Simulation summary

reaction RhCp(CO)2* + O* → RhCp(CO)* + CO2* on Rh(100); rev-vdW-DF2 (remark: this method missed its lab check; an adsorbate's ring lies on the surface, and has nearly left its metal; only an estimate, as no saddle converged); activation barrier from the separately adsorbed reactants: 1.23 eV
In₂O₃ in the amorphous phase, In atom (bonded to 5 O at 2.07 to 2.20 Å) (the lower in coupling of 2 such), defect-free, quenched sample 6; HSE06 on r2SCAN geometries (remark: such values missed their lab check, which had only other elements; a learned potential made the glass); quadrupole coupling C_Q of ¹¹⁵In: -236 MHz
diamond-cubic Ge (space group Fd-3m), N on Ge's site next to N on Ge's site, in its lowest form at each charge; r2SCAN; relaxation volume (charge 0): -37.7 Å³; slope of the formation energy with tensile biaxial strain in the (001) plane (charge 0): 220 meV/%; slope of the formation energy with tensile strain under uniaxial stress along [110] (charge 0, minimum over orientations): 11 meV/%; slope of the formation energy with tensile strain under uniaxial stress along [110] (charge 0, maximum over orientations): 205 meV/%
perovskite-type SrZrO₃ with 2 Nb on the Zr sublattice and 1 vacancy on the Sr sublattice per 8 formula units, lowest arrangement found, stress-free, space group P1, pseudocubic axes a ≤ b ≤ c; PBEsol on r2SCAN+rVV10 geometries (remark: not checked against measurements); mean Born effective charge of Sr along a: 2.46 e; mean Born effective charge of Sr along b: 2.50 e; mean Born effective charge of Sr along c: 2.51 e; mean Born effective charge of Zr along a: 6.23 e; mean Born effective charge of Zr along b: 6.14 e; mean Born effective charge of Zr along c: 6.32 e